Calculated properties

[GW (G0W0@HSE06)] FeTeSe (Pmn21): computed minimum direct band gap = 1.542 eV
[PET-OMat-S+D3(BJ) (machine-learned potential)] ScAgO₂ (P6₃/mmc): mean κ_lat (T = 300 K) = 19.94 W m-1 K-1, lattice contribution to the thermal conductivity normal to the c axis at room temperature = 18.48 W m-1 K-1, c-axis phonon thermal conductivity κph at room temperature = 22.86 W m-1 K-1, mean phonon thermal conductivity κph at room temperature, excluding phonon-isotope scattering = 20.03 W m-1 K-1
[PBEsol] SnCoFeCr (F4̄3m) (remark: doubtful: two programs disagree under PBEsol): spin polarization near EF = -2.63 %
[HSE06] MgCd3O4 (P-43m): computed minimum direct band gap = 1.854 eV
[r2SCAN] TaBa₂O₄ (I4/mmm), at 6 GPa: cell volume per atom = 15.3 Å³/atom
[PBEsol] Cu₂TlKBr₄ (I222): enthalpy of formation = -0.83 eV per atom
[B3LYP] Mg₂HgBeS₄ (R3m): bulk modulus B = 59 GPa
[HSE06] Ni₄ZrTi₂Sb₄ (I4̄2m), [100]–[001] shear strain: +4.5% (remark: without LO-TO splitting): highest optical phonon frequency at Γ = 279 1/cm
[LDA] FeMn₂Nb₃ (P4/mmm): computed VBM–CBM gap = 0.00 eV
[HSE06] GaIr₃Y₂ (R3̄m): D(E) averaged from about 0.4 eV below to about 0.4 eV above EF = 0.428 states/eV per atom
[PET-OMAD-S (machine-learned potential)] Ga₃CuP₂Se₂ (P4̄m2): shear modulus (VRH average) = 35.99 GPa, Hill-averaged Young's modulus = 92.80 GPa, elastic stiffness coefficient c11 = 128.7 GPa, elastic stiffness coefficient c12 = 34.08 GPa, elastic stiffness coefficient c13 = 57.63 GPa, elastic stiffness coefficient c33 = 103.9 GPa
[HSEsol+SOC] SnNi₃ (P6₃/mmc): D(E) averaged from about 0.2 eV below to about 0.2 eV above EF = 0.309 states/eV per atom
[PBEsol] silicon(IV) sulfide (SiS₂) (Cc): Debye characteristic temperature from elastic data = 319.2 K
[PBEsol] FeCo2In2Ga2 (Fmmm) (remark: doubtful): cell volume per atom = 14.8 Å³/atom
[r2SCAN] GaPt₂Zr₂Sb (I4̄2d) (remark: without LO-TO splitting): highest optical phonon frequency at Γ = 236 1/cm
[SevenNet-l3i5 (machine-learned potential)] ordered Nb₀.₅Ta₀.₅Ru₂ (Amm2): cell volume per atom = 15.3 Å³/atom